Computed values

crystal  symmetry  case  functional  result  experiment
B2 ScRu  Pm-3m  at 4 GPa  PBEsol  a-axis lattice constant 3.144 angstrom; ρ_calc 7.806 g/cm3; average nearest-neighbor distance 2.722 angstrom; minimum first-shell distance around Ru 2.722 angstrom; longest Ru–neighbour distance in the first coordination sphere 2.722 angstrom; ΔV/V -2.390 %  ScRu (B2, Pm-3m) at ambient pressure: density 7.4 g/cm³; ScRu (CsCl type, Pm-3m) at ambient pressure: a = 3.203 Å
Pd1 S1 Se1  Pca21  -  rev-vdW-DF2  a-axis lattice constant 5.683 angstrom; lattice constant c 5.774 angstrom; ρ_calc 5.963 g/cm3; average nearest-neighbor distance 2.301 angstrom; minimum first-shell distance around Pd 2.358 angstrom; longest Pd–neighbour distance in the first coordination sphere 2.477 angstrom  -